We ran DFT (r2SCAN) on the tetragonal Co9NdSi4 (100) surface (space group I4/mcm, #140) and found that its surface energy is 2.3 J/m². We ran r2SCAN+rVV10 on the (001) surface of LiW3Si6 (space group P4/nmm) and found that its surface energy is 0.5 J/m². We ran DFT (r2SCAN) on the cubic CMn3Zn (310) surface (space group Pm-3m, #221) and found that its surface energy is 1.9 J/m². We ran DFT (r2SCAN) on the orthorhombic Al3Co (111) surface (space group Pnma, #62) (without spin polarization) and found that its surface energy is 1.6 J/m². We ran DFT (r2SCAN) on the monoclinic Lu4N4Zr (20-1) surface (space group C2/m, #12) and found that its surface energy is 1.9 J/m². When the (101) surface of AgC2O2 (space group P21/c) is calculated with r2SCAN+rVV10, the surface energy is 0.4 J/m². When the cubic Ge3Ti4 (411) surface (space group I-43d, #220) is calculated with DFT (r2SCAN), the surface energy is 1.9 J/m². We ran DFT (r2SCAN) on the (111) surface of Cr5Ge3 (space group Cc) and found that its surface energy is 1.3 J/m². We ran DFT (r2SCAN) on the rhombohedral N2SrTa2 (01-18) surface (space group R-3m, #166) and found that its surface energy is 1.2 J/m². We ran r2SCAN+rVV10 on the tetragonal Bi3Sn3W23 (001) surface (space group P4mm, #99) and found that its surface energy is 0.3 J/m². We ran DFT (r2SCAN) on the rhombohedral Al3Ga5GeO14 (01-12) surface (space group R3, #146) and found that its surface energy is 1.5 J/m². When the monoclinic Al5NiO9 (13-1) surface (space group Cc, #9) is calculated with r2SCAN+U (remark: may be polar), the surface energy is 1.8 J/m². When the monoclinic N18Ta35W (310) surface (space group Cm, #8) is calculated with DFT (r2SCAN), the surface energy is 3.0 J/m². When the (001) surface of CuInZr2S6 (space group P21/m) is calculated with r2SCAN+rVV10, the surface energy is 0.3 J/m². When the triclinic In7O24PdY8 (101) surface (space group P-1, #2) is calculated with DFT (r2SCAN), the surface energy is 1.2 J/m². When the (110) surface of ZrFe4P2 (space group P42/mnm) is calculated with DFT (r2SCAN), the surface energy is 1.9 J/m².